TiS2 (I-42d, tetragonal), at p = 0.5 GPa by PBEsol (remark: doubtful) -> reciprocal of the direction-averaged inverse hole effective mass 1.959 m0
LiOH (P4/nmm, tetragonal), -1% (001) biaxial strain by r2SCAN -> reciprocal of the direction-averaged inverse hole effective mass 1.813 m0